DFT results

o-Hf0.5Zr0.5O2 (Pca2₁, polar) with 3.12% of O sites vacant and uncompensated, (111) layer under equibiaxial strain of 0%, one Hf16Zr16O62 special quasi-random cell, domain-wall-free switching through Pbcm with oxygen displaced across the cation layers by r2SCAN+rVV10 (remark: not checked against measurements) → switching barrier Eb 135.0 meV per formula unit, end-point energy difference of the switching path (final minus initial) at fixed dopant arrangement 1.0 meV per formula unit, half the switched polarization along c 65.4 μC/cm2, out-of-plane component of the spontaneous polarization (Ps) 38.3 μC/cm2